First-principles data

m-HfO2, substitutional zirconium on the hafnium site next to substitutional sulfur on the oxygen site, net charge -1, electron spin 1/2, host O site with 3 bonds to Hf averaging 2.08 Å, symmetry close to C1 by r2SCAN on HSE06 geometries -> N↑ − N↓ summed over all Hf atoms 0.26 electrons, N↑ − N↓ summed over all O atoms 0.29 electrons, N↑ − N↓ summed over all S atoms 0.02 electrons, N↑ − N↓ summed over all Zr atoms 0.43 electrons